First-principles data

## Ti2N2O in Cmc21, ε_biax = -1.5% in the (010) plane
AM05 results
conduction-band effective mass: 0.85 mₑ